Calculated properties

compound	symmetry	theory	m$_h$ at 9° to [100] [m₀]	effective mass of holes at 9° to the ab-plane normal [m₀]	b-axis hole effective mass [m₀]
CH$_8$GaN	C2/c, No. 15	r2SCAN+rVV10	2.8	3.4	4.4